DFT results

Compound	Symmetry	Case	Theory	Remark	Result
PdGeSeS2	C2/m	germanium antisite on the palladium site (GePd)	r2SCAN+rVV10 with HSE06 band edges	further charges may be stable	zero phonon line (electron capture at charge +1) 1.38 eV; relaxation energy (electron capture at charge +1) 0.14 eV; mean phonon energy (electron capture at charge +1) 26 meV; lower bound on the Huang Rhys factor (electron capture at charge +1) 5.6; classical barrier to nonradiative capture (electron capture at charge +1) 2.65 eV; emission peak if radiative (electron capture at charge +1) 1.24 eV
o-SiP	-	phosphorus vacancy defect (VP), 4a site at (0, 0.11, 0.35)	r2SCAN+rVV10 with HSE06 band edges	-	emission width at 300 K (electron capture at charge 0) 0.25 eV
CdZn4O5	I-4m2	(1110) surface, ending in CdZn4O5 over CdZn4O5	r2SCAN meta-GGA	-	tensile surface stress averaged over directions -0.8 N/m
clinopyroxene ZnSiO3	-	(110) surface plane, top layer O, then Zn, from the bulk band edges	r2SCAN meta-GGA	-	ionization energy 8.31 eV
h-YInO3	-	yttrium vacancy defect (VY), 4b site at fractional coordinates 1/3, 2/3, 0.04, optimal growth conditions for forming this defect	r2SCAN with HSE06 band edges	-	formation energy with Fermi level in mid gap 5.84 eV
CaSnO3	R-3	Pm on Ca's site	HSE06 hybrid DFT	further charges may be stable; 4f levels left out	transition level above valence band (+1/0) 4.74 eV; transition level below conduction band (+1/0) 0.05 eV
Ag3In(PO4)2	C2/m	(110) surface plane, top layer AgO (out of AgPO), then P (out of AgPO) and 2 O	r2SCAN meta-GGA	-	tensile surface stress averaged over directions 0.7 N/m
La4Sn2O	I4/mmm	(101) surface, ending in La over Sn	r2SCAN meta-GGA	-	work function 2.54 eV
SrMgSbF	P4/nmm	lanthanum on the strontium site (LaSr), optimal growth conditions for forming the defect	r2SCAN with HSE06 band edges	further charges may be stable	formation energy with Fermi level in mid gap 0.16 eV
Ge	-	bismuth-fluorine pair (Bi_Ge–F_i)	HSE06 hybrid DFT	-	binding energy (positive if they attract) (Bi_Ge(+1) + F_i(-1) → Bi_Ge–F_i(0)) 0.49 eV
SrCaCo(PO4)2	P-1	(010) surface plane, top layer O, then O (out of PO), half a plane of O, P (out of PO) and Co	r2SCAN+U	-	outer atoms move out from slab middle (O) -0.51 Å
wurtzite MgSe	-	-	r2SCAN+rVV10	-	nearest neighbours (Mg–Se) 2.57 Å
ZrIn3	I4/mmm	single gallium impurity atom	r2SCAN meta-GGA	it replaces In	heat of solution at saturation 0.09 eV; change of volume -7.0 Å³ per solute atom
K2HfH6	P-62m	Nb on Hf's site, in equilibrium with the phases into which the crystal would decompose	r2SCAN with HSE06 band edges	-	formation energy with Fermi level at valence band top (charge +1) -1.99 eV; formation energy with Fermi level at valence band top (charge 0) 1.80 eV; formation energy with Fermi level at valence band top (charge -1) 5.95 eV
MnCoB3	Cmcm	(131) surface plane, top layer CoB3, then Mn	r2SCAN meta-GGA	-	work function 5.01 eV
Ru3IrO8	Immm	single vanadium impurity atom	r2SCAN meta-GGA	it replaces Ru	heat of solution at saturation 0.35 eV; change of volume -1.8 Å³ per solute atom; solute moment -0.8 μB
Ag2MgSiTe4	I-42m	vanadium on the magnesium site, optimal growth conditions for forming the defect	r2SCAN+rVV10 with HSE06 band edges	further charges may be stable	formation energy with Fermi level in mid gap 1.13 eV
2H-WS2	-	interstitial arsenic atom (As_i)	r2SCAN+rVV10 with HSE06 band edges	-	unpaired electrons (charge +2) 1; unpaired electrons (charge -1) 0.00
Ba3Fe2O5Te	P4/mmm	(101) surface plane, top layer half a plane of BaTe, then O, from the bulk band edges	HSE06 hybrid DFT	-	ionization energy 3.59 eV
CrB-type NbB	-	neutral boron vacancy defect (VB), boron chemical potential at its upper limit	r2SCAN meta-GGA	-	unrelaxed formation energy 3.22 eV; change of net moment 0.0 μB
double perovskite NaCa2IO6	-	fluorine on the oxygen site (FO), 4e site (0.26, 0.73, 0.43)	r2SCAN with HSE06 band edges	-	unpaired electrons (charge +1) 0.00; unpaired electrons (charge 0) 1; unpaired electrons (charge -1) 0.00
ordered ZnTe0.5Se0.5	P3m1	selenium self-interstitial (Se_i), optimal growth conditions for forming the defect	r2SCAN+rVV10 with HSE06 band edges	further charges may be stable	formation energy with Fermi level at valence band top (charge 0) 2.33 eV; formation energy with Fermi level at valence band top (charge -2) 5.04 eV
Cu3As0.5Sb0.5Se4	I-42m	random alloy	r2SCAN meta-GGA	-	volume 22.0 Å³ per atom
4H-SiC	P6_3mc	scandium-hydrogen pair (Sc_Si–H_i)	HSE06 hybrid DFT	at or just beyond a band edge in HSE06	transition level above valence band (+1/0) -0.06 eV; transition level below conduction band (+1/0) 3.20 eV
ordered Ge0.75Si0.25	P-4m2	neutral silicon vacancy defect (VSi), silicon chemical potential at its upper limit	r2SCAN meta-GGA	-	formation energy 3.02 eV
Na3NbS4	Fdd2	(100) surface plane, top layer S, then half a plane of S and S, from the bulk band edges	HSE06 hybrid DFT	-	ionization energy 6.93 eV
zinc-blende BAs	-	carbon interstitial migration, q = -2	r2SCAN meta-GGA	-	migration barrier (at least along [0 0 1]) 1.43 eV
low quartz (SiO2)	-	phosphorus-hydrogen pair (P_Si–H_i)	PBE0	P_Si–H_i(+2) is lower with its parts further apart	binding energy (positive if they attract) (P_Si(+1) + H_i(+1) → P_Si–H_i(+2)) -1.70 eV
Bi12SnO20	I23	(310) surface plane, top layer Bi (out of Bi2O4), then half a plane of O, O, 2 O, half a plane of O, BiO4 (out of Bi2O4) and Bi2O	r2SCAN meta-GGA	-	tensile surface stress averaged over directions 0.2 N/m
alpha-PbO	P4/nmm	oxygen vacancy defect (VO), optimal growth conditions for forming the defect	r2SCAN+rVV10 with HSE06 band edges	further charges may be stable	formation energy with Fermi level in mid gap 0.37 eV
quartz-type GeO2	-	fluorine-hafnium pair (FO–HfGe)	HSE06 hybrid DFT	-	binding energy (positive if they attract) (Fermi level at the host's own trapped hole's level) 0.32 eV; binding energy (positive if they attract) (Fermi level at mid-gap) 0.49 eV; binding energy (positive if they attract) (between neutral defects) 0.37 eV
Al4SiO8	C2/m	aluminum self-interstitial (Al_i), optimal growth conditions for forming the defect	r2SCAN with HSE06 band edges	further charges may be stable	formation energy with Fermi level in mid gap 3.01 eV